Calculated properties

| formula | space group | case | functional | second-order elastic constant C13 [GPa] | second-order elastic constant C33 [GPa] | second-order elastic constant C44 [GPa] | largest local spin magnetic moment μ_spin [Bohr magnetons] | ν (Hill average) | aggregate compressional wave velocity VP [km/s] |
|---|---|---|---|---|---|---|---|---|---|
| Co2NNiPt | P4/mmm | at 10 gigapascals | DFT-r2SCAN | 176.3 | 453.8 | 76.04 | 1.714 | 0.333 | 5.834 |